Computed values

rhombohedral PtNi3Se6 [R3] by r²SCAN+rVV10 => density of states within about 0.2 eV of the Fermi energy 0.528 states/eV per atom
C10H5Cl2NO2 [P-1], at 3 GPa by r²SCAN+D3(BJ) (remark: doubtful) => electron band mass 4.18 m₀
RuCu3Ni5 [I-4m2] by PET-OMat-S (machine-learned potential) => elastic constant C11 95.50 GPa, elastic constant C12 219.0 GPa, elastic constant C13 114.2 GPa, elastic constant C33 148.1 GPa, elastic constant C44 42.28 GPa
trigonal Ir3AgCu2 [P3m1] by LDA => density of states within about 0.2 eV of the Fermi energy 0.843 states/eV per atom
tetragonal HfVO4 [I-4m2] by LDA (remark: doubtful: it includes the strain energy of another functional's geometry) => enthalpy of formation -3.2 eV per atom
tetragonal MnNi6In [P4/mmm] by PBEsol => density of states within about 0.2 eV of the Fermi energy 1.061 states/eV per atom, spin polarization near the Fermi level -9.56 %, largest single-site spin moment (m_max) 3.026 μB, magnetocrystalline anisotropy energy (MAE, easy axis positive) 0.013 meV atom⁻¹, E_MCA/V (easy axis positive) 0.178 MJ/m³, orbital magnetic moment μL of the most magnetic species 0.017 μB
Ni3ZnO7 [R-3], +1% biaxial strain in the (0001) plane by HSE06 => cell volume per atom 10 Å3/atom
Ag3Rh3Ir6Al4 [Cm], at 8 GPa by vdW-DF2 => density of states within about 0.4 eV of the Fermi energy 0.829 states/eV per atom